Simulation summary

Formula & Symmetry & Functional & Remark & Highest-frequency Γ mode without LO–TO splitting [1/cm] \\
\hline
Y3Au4Ga2 & C2/m & MACE-MPA-0 (machine-learned potential) & without LO-TO splitting & 193 \\
IrRhGe4 & I41/amd & PBEsol & without LO-TO splitting & 216 \\